Within HSE06 on r²SCAN geometries, a Ga atom (neighbours O at 1.80, 1.85, 1.88 and 1.97 Å; nearest metal Zn at 2.94 Å; 4.08 Å from the defect) at an O vacancy (charge +1; the missing O was bonded to 2 In, 1 Ga and 1 Zn; nearest metals Ga at 1.8 Å, Zn at 2.3 Å, In at 2.4 Å, In at 3.1 Å and Ga at 3.7 Å) in amorphous InGaZnO4 of low density (5.24 g/cm³) (remark: a learned potential made the glass; this form is never the stable one in HSE06) is found to have a s-like net spin within the atom's PAW radius of 0.004 electrons, an α minus β p-electron population in the atom's PAW sphere of 0.006 electrons and an atomic d spin population ρd within the PAW radius of 0.002 electrons.